Calculated properties

Task: estimate the HSE06 on r2SCAN geometries result for an In atom (bonded to 6 O; 3.81 Å from the defect) at an O vacancy (charge 0; the missing O was bonded to 2 In and 1 Ga; nearest metals Ga at 1.6 Å, In at 1.9 Å, In at 2.6 Å, Ga at 3.1 Å and In at 3.6 Å) in amorphous In-Ga mixed oxide with a molar In-to-Ga ratio of 2:1 (remark: such values missed their lab check, which had only other elements; a learned potential made the glass; the sign means little, as η is near 1).
Answer: quadrupole coupling C_Q of ¹¹⁵In 255 MHz

Task: estimate the r2SCAN result for Ru impurity at the fcc-Cu Σ13(320)[001] STGB (one solute atom per 0.69 nm²) (remark: not checked against measurements).
Answer: free-surface segregation energy from a substitutional site in bulk Cu (negative if bound) (solute at its most stable site on either fracture surface) -0.09 eV

Task: estimate the rev-vdW-DF2 result for gaseous W(iPr-amd)(C5Me5)(C3H9NSi) (C3H9NSi has SMILES C[Si](C)(C)[N-2]) (from the crystal with space group P21/c, 8 formula units per primitive cell).
Answer: dipole moment 2.75 D, mean W-N bond length 2.025 Å and mean W-C bond length 2.357 Å

Task: estimate the r2SCAN with semicore states result for an In atom (bonded to 5 O at 2.05 to 2.32 Å) in amorphous In-Zn mixed oxide with a molar In-to-Zn ratio of 1:3 (defect-free, quenched sample 7) (remark: such values missed their lab check, which had only other elements; a learned potential made the glass).
Answer: quadrupole coupling C_Q of ¹¹⁵In -216 MHz

Q: What does rev-vdW-DF2 give for CH4 on Al/Ir-terminated IrAl(110) with 7.8 preadsorbed CH3 per nm² (1.02 nm² cell)?
A: The net Bader charge on the adsorbate is 0.00 e, the work function change on adsorption is -0.01 eV and the highest harmonic wavenumber of the adsorbate is 3060 cm-1.

Q: What does B3LYP-D4/C-PCM give for the first saddle point along the Si–N bond-breaking path for SiF3-N(CH3)2 (SiCN cluster model) + H2O in the aqueous phase (3 further explicit waters, in pure water, associative path; at this point: Si-O forms)?
A: The Si-N distance (bond to the leaving group) is 1.688 Å, the magnitude of the imaginary frequency is 61 cm-1, the Si-O distance (forming bond) is 2.627 Å and the angle between the forming bond and the bond to the leaving group is 87 degrees.

Q: What does r2SCAN+rVV10//rev-vdW-DF2 give for SiH2I2 adsorbed on Si-terminated PtSi(011) (axes b < a < c) with 5.1 F per nm² adsorbed beforehand (1.58 nm² cell) (remark: the same calculation in rev-vdW-DF2 missed its lab check on clean surfaces; it may split as it lands)?
A: The adsorption energy (negative if bound) is -0.54 eV.

Task: estimate the LDA result for perovskite SrZrO3 with 1 Zn for Zr and 2 Nb for Zr in 8 formula units (lowest arrangement found, stress-free, space group P-1, pseudocubic axes a ≤ b ≤ c, single domain at 0 K and fixed strain) (remark: the same calculation in r2SCAN+rVV10 missed its lab check).
Answer: mean static permittivity 42.3, static permittivity along a 39.8, static permittivity along b 44.9 and static permittivity along c 42.1

Q: What does r2SCAN+rVV10 give for the reaction HBr(g) → HBr(surface, split or whole) on pristine Cu2O(111) after adsorption of 7.3 HBr/nm² (1.24 nm² cell) (remark: not checked against measurements; a rebuilt layer, which a real surface needn't reach)?
A: The mean reaction energy (from zero up to this coverage) is -1.74 eV and the mean reaction energy (from 4.8 per nm² up to this coverage) is -1.20 eV.

Task: estimate the r2SCAN result for an O atom (bonded to 3 In; 3.91 Å from the defect) at an O vacancy (charge +2; the missing O was bonded to 2 In and 2 Zn; nearest metals Zn at 2.1 Å, In at 2.2 Å, In at 2.4 Å, Zn at 3.1 Å and In at 3.8 Å) in amorphous In-Ga-Zn oxide (In:Ga:Zn = 3:1:1) (remark: not checked against measurements; a learned potential made the glass; without the cell's charged background, about 0.2 eV higher per unit of positive charge; with the core hole its sign may differ).
Answer: initial-state O 1s binding-energy shift (relative to its element's mean in the defect-free film) 0.09 eV and initial-state O 1s binding-energy shift (relative to the same atom without the defect) 0.15 eV

Task: estimate the PBEsol ΔSCF on r2SCAN geometries result for Al on La's site next to Si on La's site in hexagonal La2O3 in P-3m1 (charge -1, atom: Al with 4 O at 1.76 to 1.81 Å, part of the defect) (remark: such values missed their lab check, which had only other elements).
Answer: core-level Al 2p binding-energy shift (relative to Al on La's site at charge 0) -0.28 eV

Task: estimate the HSE06 result for substitutional As on the Se site (As_Se) in ordered GeSe0.25S0.75 in P-1, #2 (an ordered alloy) (remark: not checked against measurements).
Answer: highest stable charge 0.00 e and lowest stable charge -1 e